At the LAK on r²SCAN geometries level, an O atom (neighbours Ga at 1.85 Å (which has 3 O), In at 2.18 Å (5 O), In at 2.20 Å (6 O); 3.18 Å from the defect) at an O vacancy (charge +1; the missing O was bonded to 1 Ga and 3 Zn; nearest metals Ga at 1.8 Å, Zn at 2.1 Å, Zn at 2.9 Å, Zn at 3.1 Å and Ga at 3.3 Å) in InGaZnO4 quenched into the amorphous state at 3 K ps⁻¹ (remark: not checked against measurements; a learned potential made the glass; it may ionize in a larger cell; this form is never the stable one in HSE06) shows a ¹⁷O a_iso of -42.0 MHz, a ¹⁷O hyperfine principal value (smallest in magnitude) of -31.2 MHz, a principal value of A(¹⁷O) with the second-largest magnitude of -31.4 MHz and a principal ¹⁷O hyperfine coupling constant of largest magnitude of -63.3 MHz.